Simulation summary

compound; space group; system; theory; result; experiment
gamma-lithium aluminium oxide; -; -; optB88-vdW; computed VBM–CBM gap 4.62 eV; -
hcp gold; #194; -; CHGNet 0.3.0 (machine-learned potential); K0 110 GPa; Au (fcc, Fm-3m): bulk modulus 167 GPa (commercial purity)
orthorhombic Bi1 F2 N2 V1; #65; -; GGA-PBE; net spin moment 0.18 μ_B/atom; -
orthorhombic Si3 Ti1 V1 Zr1; #38; shear strain of +2.25% between the [001] and [010] directions; r2SCAN meta-GGA; "DOS within ~0.2 eV of EF 0.418 states/eV per atom; strain energy 2.756 meV per atom; τ 2.535 GPa"; -